Computed values

| Compound | Case | Theory | Remark | Result |
|---|---|---|---|---|
| O_i in a-Ga2O3 | at a site where it relaxes in charge state 0 to a peroxide ion, with O–Ga bonds of 1.97 and 2.01 Å on one O and 1.88 and 2.12 Å on the other | HISS | a learned potential made the glass; not checked against measurements, and a related check on crystals missed; one site in one model | (0/-2) thermodynamic transition level below the conduction band edge 2.33 eV; (0/-2) thermodynamic transition level above the valence band edge 2.40 eV |
| substitutional fluorine impurity (F_O) in an amorphous oxide of In and Ga in the atomic ratio 2:1 | original O-site coordination: 1 Ga + 3 In at 1.90, 2.14, 2.20 and 2.43 Å, respectively | DD-PBE0 | a learned potential made the glass; not checked against measurements; one site in one model; includes a lasting rearrangement of the glass | (+1/-1) thermodynamic transition level below the conduction band edge -1.44 eV |
| oxygen vacancy in amorphous mixed In–Zn oxide, metal ratio In:Zn = 1:5 | 150-atom model no. 2 | HSE06 | a learned potential made the glass; not checked against measurements; the RPA puts such levels lower in energy | trap depth below EC of the (+2/0) level, with the energetically preferred site taken for each charge -0.60 eV |
| substitutional fluorine impurity (F_O) in an amorphous oxide of Ga and Zn in the atomic ratio 1:1 | oxygen site, original nearest neighbors: Ga 1.79 Å, Zn 1.90 Å, Zn 1.95 Å | HSE06 | a learned potential made the glass; not checked against measurements; one site in one model; includes a lasting rearrangement of the glass | (+1/-1) thermodynamic transition level below the conduction band edge -0.34 eV |